orthorhombic yttrium hafnate (Y₂Hf₂O₇) in Ama2 by DFT-HSE06 => magnetization M 0.00 Bohr magnetons per atom
SnAs in Pbam by r2SCAN+rVV10 => magnetization M 0.00 Bohr magnetons per atom